hydroxylated monoclinic ZrO$_2$ ($\bar{1}$11) facet with 4.5 μ-OH groups per nm², surface Zr atom (bonded to 6 O; 1.4 Å below the adsorbate-free surface's top heavy atom) beside the adsorbed product of the step O-H* + O-Hf(C5H5)(NMe2)2* → (O)2Hf(C5H5)(NMe2)* + HNMe2 (earlier: HfCp(NMe2)3 binds at O-H and loses NMe2 as HNMe2), areal coverage of 0.75 per square nanometer by PBEsol ΔSCF on r2SCAN+rVV10 geometries (remark: its lab check passed, but had no case like this; its calibration, in a metal, may not carry over; the product may have lower forms; less sure for a transition metal in a compound) => core-level Zr 3d5/2 binding energy (from the vacuum level of the adsorbate-free surface, calibrated to one measured line) 186.08 eV
OH-terminated α-cristobalite SiO$_2$(101) bearing 4.9 single Si–OH groups per square nanometer, Zr atom (in C7H11NZr; bonded to N and 5 C, and to 2 O of the surface) of the adsorbed product of the step O-Zr(C5H5)(NMe2)2* + H → O-Zr(C5H5)(NMe2)* + HNMe2 (earlier: ZrCp(NMe2)3 binds at O-H and loses NMe2 as HNMe2), areal coverage of 0.61 per square nanometer by PBEsol ΔSCF on r2SCAN+rVV10 geometries (remark: its lab check passed, but had no case like this; its calibration, in a metal, may not carry over; the product may have lower forms; about the mean of a spin-split line; less sure for a transition metal in a compound) => core-level Zr 3d5/2 binding energy (from the vacuum level of the adsorbate-free surface, calibrated to one measured line) 185.54 eV
gaseous methoxo(methyl)bis(methylcyclopentadienyl)zirconium (Zr(MeCp)2Me(OMe)), Zr atom (bonded to O and 11 C), isolated-molecule calculation by PBEsol ΔSCF on r2SCAN+rVV10 geometries (remark: its lab check passed, but lacked some of these elements; its calibration, in a metal, may not carry over; less sure for a transition metal in a compound) => core-level Zr 3d5/2 binding energy (from the vacuum level, calibrated to one measured line) 185.59 eV
a-Si$_3$N$_4$ with 4.3 NH$_2$/nm² and 4.3 NH/nm², Zr atom (bonded to 4 N, and to N of the surface) of intact adsorbed Zr(NMe2)4, areal coverage of 0.86 per square nanometer by r2SCAN ΔSCF on r2SCAN+rVV10 geometries (remark: its lab check passed, but had no case like this; one small patch, and a learned potential made the glass; the surface is metastable, as it has a lower form; partly dissociated, with a bond stretched by over 18%; its calibration, in a metal, may not carry over; a bond of the surface opens; less sure for a transition metal in a compound) => core-level Zr 3d5/2 binding energy (from the vacuum level of the adsorbate-free surface, calibrated to one measured line) 184.98 eV
Si(100)-(2×1), with one Cl on each dimer atom, Zr atom (in C8H24N4Zr; bonded to 4 N, and to Cl of the surface) of reacted Zr(NMe2)4 (split into C6H18ClN3Zr (with Cl from the slab, with no bond to the surface) and C2H6N (on Si)), coverage 0.85 per nm² by PBEsol ΔSCF on r2SCAN+rVV10 geometries (remark: its lab check passed, but had no case like this; its calibration, in a metal, may not carry over; other products may be lower; less sure for a transition metal in a compound) => core-level Zr 3d5/2 binding energy (from the vacuum level of the adsorbate-free surface, calibrated to one measured line) 185.42 eV